Task: estimate the DFT-PBEsol result for the Au-Ag compound Au<sub>3</sub>Ag<sub>2</sub> (C2/m).
Answer: Debye temperature Θ<sub>D</sub> from the average sound velocity 187.7 K

Task: estimate the OFR2 result for CsSeO4 (P-1) (remark: doubtful: it relaxed to a cell whose proportions differ from the given one's by over 8%).
Answer: orientationally averaged effective hole mass (harmonic average) 7.821 m_e

Q: What does DFT-r2SCAN give for NbCrN (P4/nmm) (+2% uniaxial strain along [001])?
A: The electronic DOS in a window of about ±0.2 eV centered on the Fermi energy is 0.356 states/eV per atom, the ΔE vs. the undeformed cell is 5.910 meV per atom and the uniaxial stress σ (positive in tension) is 8.178 GPa.

Q: What does MACE-MPA-0 (machine-learned potential) give for the Nb-Cu compound NbCu<sub>5</sub> (F-43m)?
A: The lowest zone-center optical phonon frequency (negative if imaginary) is 69.01 1/cm.

Q: What does DFT-PBEsol give for indium hafnium fluoride (InHfF<sub>5</sub>) (Imm2) (on the lattice of InTiF5) (remark: without LO-TO splitting)?
A: The maximum zone-center phonon frequency (no LO-TO splitting) is 687 1/cm.

Q: What does optB88-vdW give for Pt<sub>3</sub>SeS<sub>5</sub> (R3)?
A: The formation enthalpy is -0.51 eV atom⁻¹.

Q: What does DFT-HSE06 give for the Ni-Ag compound Ni<sub>2</sub>Ag<sub>3</sub> (R-3m) (remark: doubtful)?
A: The magnetic moment is 0.42 μB per atom.

Task: estimate the DFT-HSE06 result for magnesium mercury zinc oxide (Mg<sub>2</sub>HgZn<sub>2</sub>O<sub>5</sub>) (R3m) (at 6 GPa).
Answer: computed E<sub>gap</sub> 1.28 eV

Q: What does DFT-PBEsol give for CoPdNi2 (R3m)?
A: The isotropic aggregate V<sub>P</sub> is 5.803 km s⁻¹, the polycrystalline shear wave velocity is 2.990 km s⁻¹ and the Debye temperature Θ<sub>D</sub> from the average sound velocity is 439.8 K.

Q: What does DFT-PBEsol give for BaAgSn3 (I4mm)?
A: The atomic volume is 28.0 Å³/atom.

Task: estimate the DFT-r2SCAN result for ZnScAlSSe3 (P1).
Answer: atomic volume 25.6 Å³/atom

Q: What does DD-RSH-CAM give for Rb<sub>6</sub>Au<sub>4</sub>BrCl (I4/mmm) (on the lattice of Cs6Au4BrCl)?
A: The computed E<sub>g</sub> (direct) is 2.224 eV.

Q: What does HSEsol give for Sr2MnO3 (Immm)?
A: The atomic volume is 14.2 Å³/atom.

Q: What does DFT-r2SCAN give for Cs<sub>3</sub>KH<sub>4</sub>O<sub>4</sub> (P1)?
A: The static dielectric constant κ is 10.9.

Q: What does r2SCAN+D3(BJ) give for ScMo5 (C2/m) (at 3 GPa)?
A: The atomic volume is 15.8 Å³/atom.

Task: estimate the PBEsol+SOC result for CaAsH (P2<sub>1</sub>/m).
Answer: lowest zone-center optical phonon frequency (negative if imaginary) 72.18 1/cm